compound  space group  theory  transition temperature Tc calculated with μ* set to 0.10 [K]  transition temperature Tc calculated with μ* set to 0.16 [K]
α-tungsten disilicide  -  DFT (r2SCAN)  0.00  0.00
InTi3Se6  R-3  DFT (r2SCAN)  0.26  0.00
BaZnIn2Sn  I4mm  PBEsol with spin–orbit coupling  0.00  0.00
Li2CdSn  Fm-3m  PBEsol with spin–orbit coupling  2.6  1.3
BaPtSn3  I4mm  DFT (r2SCAN)  0.14  0.00
LaIrIn5  P4/mmm  PBEsol with spin–orbit coupling  0.00  0.00
BaMg4In8  I4/mmm  DFT (r2SCAN)  1.9  0.80
Hf3C2N  Immm  PBEsol with spin–orbit coupling  0.51  0.00
LaNi4Si  Cmmm  DFT (r2SCAN)  0.36  0.00
Ti4C3  C2/m  DFT (r2SCAN)  0.56  0.00
Ta5Al3C  P63/mcm  PBEsol with spin–orbit coupling  0.29  0.00
CuInSn  F-43m  DFT (r2SCAN)  0.55  0.00